DFT results

| formula | symmetry | experiment | method | result |
|---|---|---|---|---|
| tetragonal Cd1 Ge1 K2 S4 | I4̄, no. 82 | - | r²SCAN | theoretical density 3.004 g/cm^3; nearest-neighbor distance averaged over all atoms 2.516 Å; a 7.201 Å; lattice constant c 8.347 Å; avg. NN distance at the S site (2 neighbors) 2.382 Å |
| tetragonal Ge1 La1 Mo1 O8 Y1 | I4̄, no. 82 | - | HSE06 | theoretical density 5.695 g/cm^3; nearest-neighbor distance averaged over all atoms 1.880 Å; a 5.197 Å; lattice constant c 11.32 Å; mean separation ⟨d⟩ between lanthanum and its 8 closest neighbors 2.477 Å; mean separation ⟨d⟩ between yttrium and its 8 closest neighbors 2.392 Å |
| rhombohedral Cs1 I6 K1 La1 Rb1 | R3, no. 146 | - | HSE06 | theoretical density 3.429 g/cm^3; nearest-neighbor distance averaged over all atoms 3.333 Å; a 8.968 Å; lattice constant c 24.15 Å; mean separation ⟨d⟩ between rubidium and its 6 closest neighbors 3.750 Å; mean separation ⟨d⟩ between potassium and its 6 closest neighbors 3.574 Å |
| trigonal Al2 Ba3 O9 Zr1 | P3̄m1, no. 164 | - | r²SCAN | theoretical density 6.017 g/cm^3; nearest-neighbor distance averaged over all atoms 2.125 Å; a 5.666 Å; lattice constant c 6.960 Å; mean separation ⟨d⟩ between barium and its 12 closest neighbors 2.837 Å |
| tetragonal Al1 Cu1 Ir1 Zn1 | I4̄m2, no. 119 | - | r²SCAN | theoretical density 10.97 g/cm^3; nearest-neighbor distance averaged over all atoms 2.617 Å; a 3.861 Å; lattice constant c 7.071 Å; avg. NN distance at the Al site (12 neighbors) 2.655 Å |
| SnHg5Se5Te | P3m1 | - | r²SCAN | theoretical density 9.125 g/cm^3; nearest-neighbor distance averaged over all atoms 2.868 Å; a 4.129 Å; lattice constant c 20.26 Å; average Hg-site bond length (first coordination sphere) 2.924 Å |
| rhombohedral Ba1 Mg2 O8 Sb2 | R3̄, no. 148 | - | r²SCAN | theoretical density 4.992 g/cm^3; nearest-neighbor distance averaged over all atoms 1.993 Å; a 5.193 Å; lattice constant c 23.82 Å; avg. NN distance at the Sb site (4 neighbors) 1.881 Å |
| tetragonal As4 Sn1 Tl2 Zn1 | I4̄2m, no. 121 | - | r²SCAN | theoretical density 6.647 g/cm^3; nearest-neighbor distance averaged over all atoms 2.557 Å; a 6.046 Å; lattice constant c 12.20 Å; avg. NN distance at the As site (4 neighbors) 2.628 Å |
| Zr3Pt2RhZn3 | P-62m | - | r²SCAN | theoretical density 10.38 g/cm^3; nearest-neighbor distance averaged over all atoms 2.683 Å; a 7.242 Å; lattice constant c 3.391 Å; avg. NN distance at the Rh site (9 neighbors) 2.669 Å |
| rhombohedral Rb1 Te1 Tl1 | R3m, no. 160 | - | r²SCAN | theoretical density 5.256 g/cm^3; nearest-neighbor distance averaged over all atoms 3.342 Å; a 4.973 Å; lattice constant c 18.48 Å; avg. NN distance at the Te site (6 neighbors) 3.407 Å |
| cubic strontium peroxide | Pa3̄, no. 205 | SrO2 (tetragonal, I4/mmm): density 4.7 g/cm³ | r²SCAN | theoretical density 4.144 g/cm^3; nearest-neighbor distance averaged over all atoms 1.845 Å; a 5.766 Å; avg. NN distance at the Sr site (6 neighbors) 2.525 Å |
| tetragonal Na2 P1 S4 Tl1 | I4̄2m, no. 121 | - | HSE06 | theoretical density 3.356 g/cm^3; nearest-neighbor distance averaged over all atoms 2.390 Å; a 7.054 Å; lattice constant c 8.144 Å; average S-site bond length (first coordination sphere) 2.041 Å |
| orthorhombic Ge1 Ti1 V1 | Ima2, no. 46 | - | r²SCAN | theoretical density 6.339 g/cm^3; nearest-neighbor distance averaged over all atoms 2.556 Å; a 5.054 Å; b lattice parameter 5.980 Å; lattice constant c 5.945 Å; avg. NN distance at the V site (5 neighbors) 2.572 Å |
| tetragonal Al1 As4 Ga2 Y1 | I4̄2m, no. 121 | - | r²SCAN | theoretical density 4.520 g/cm^3; nearest-neighbor distance averaged over all atoms 2.509 Å; a 5.896 Å; lattice constant c 11.73 Å; avg. NN distance at the Y site (4 neighbors) 2.755 Å |
| Ti2ZnGa3 | R-3m | - | r²SCAN | theoretical density 6.801 g/cm^3; nearest-neighbor distance averaged over all atoms 2.642 Å; a 5.083 Å; lattice constant c 12.12 Å; avg. NN distance at the Ti site (16 neighbors) 2.987 Å |
| BeCdPo2 | Pmn21 | - | HSE06 | theoretical density 7.228 g/cm^3; nearest-neighbor distance averaged over all atoms 2.615 Å; a 4.397 Å; b lattice parameter 8.965 Å; lattice constant c 6.287 Å; average Po-site bond length (first coordination sphere) 2.570 Å |
| trigonal ordered AgGaS₁.₅Te₀.₅ | P3m1, no. 156 | - | r2SCAN+D3(BJ) | theoretical density 5.099 g/cm^3; nearest-neighbor distance averaged over all atoms 2.479 Å; a 4.149 Å; lattice constant c 12.65 Å; avg. NN distance at the Ag site (4 neighbors) 2.429 Å |
| monoclinic As3 Ba4 Bi1 In1 Tl3 | Cm, no. 8 | - | GGA-PBEsol | theoretical density 6.946 g/cm^3; nearest-neighbor distance averaged over all atoms 3.036 Å; a 23.13 Å; b lattice parameter 4.653 Å; lattice constant c 8.103 Å; conventional unit cell angle β 110.3 degrees |
| tetragonal Cu3 Rh2 | I4/mmm, no. 139 | - | r²SCAN | theoretical density 10.47 g/cm^3; nearest-neighbor distance averaged over all atoms 2.570 Å; a 2.647 Å; lattice constant c 17.94 Å; avg. NN distance at the Cu site (12 neighbors) 2.601 Å |
| rhombohedral ordered PbS₀.₂₅Se₀.₅Te₀.₂₅ | R3m, no. 160 | - | r²SCAN | theoretical density 6.112 g/cm^3; nearest-neighbor distance averaged over all atoms 2.863 Å; a 4.211 Å; lattice constant c 60.85 Å; avg. NN distance at the Pb site (4 neighbors) 3.038 Å |
| rhombohedral ordered InP₀.₄As₀.₂Sb₀.₄ | R3m, no. 160 | - | r²SCAN | theoretical density 5.293 g/cm^3; nearest-neighbor distance averaged over all atoms 2.649 Å; a 4.387 Å; lattice constant c 53.90 Å; avg. NN distance at the In site (4 neighbors) 2.692 Å |
| HfW | P21/m | - | r²SCAN | theoretical density 16.33 g/cm^3; nearest-neighbor distance averaged over all atoms 2.766 Å; a 2.959 Å; b lattice parameter 4.578 Å; lattice constant c 5.559 Å; conventional unit cell angle β 101.9 degrees |
| La4GaPS2 | P2/m | - | r²SCAN | theoretical density 5.398 g/cm^3; nearest-neighbor distance averaged over all atoms 3.005 Å; a 7.440 Å; b lattice parameter 4.216 Å; lattice constant c 7.472 Å; conventional unit cell angle β 109.0 degrees |
| tetragonal ordered In₀.₂Al₀.₈P | I4̄, no. 82 | - | HSE06 | theoretical density 2.928 g/cm^3; nearest-neighbor distance averaged over all atoms 2.387 Å; a 8.778 Å; lattice constant c 5.558 Å; avg. NN distance at the P site (4 neighbors) 2.407 Å |